First-principles data

r2SCAN predicts that CoZr<sub>31</sub>N<sub>32</sub> in Pm-3m has a shear modulus μ of 157 GPa and an E-modulus of 392 GPa. r2SCAN predicts that Cu<sub>6</sub>GaO<sub>8</sub> in Fm-3m (remark: the magnetic order is undecided) has a largest local moment of 0.57 Bohr magnetons, a μ<sub>0M</sub> of 0.06 T, a magnitude of the spin polarization at the Fermi level of 85 % and an energy change from FM to the most stable non-FM ordering of -58 meV per magnetic atom.